When a Ga atom (bonded to 4 O; 3.29 Å from the defect) at an O vacancy (charge 0; the missing O was bonded to 2 Ga and 1 Zn; nearest metals Ga at 1.4 Å, Ga at 1.6 Å, Zn at 2.2 Å, Ga at 3.3 Å and In at 3.3 Å) in low-density amorphous InGaZnO₄ (5.24 g/cm³) is calculated with r2SCAN (remark: not checked against measurements; a learned potential made the glass; with the core hole its sign may differ), the initial-state Ga 1s binding energy relative to the average for gallium in the defect-free film is 0.10 eV and the ΔEB(Ga 1s, initial state) with respect to the same site in the defect-free cell is -0.08 eV.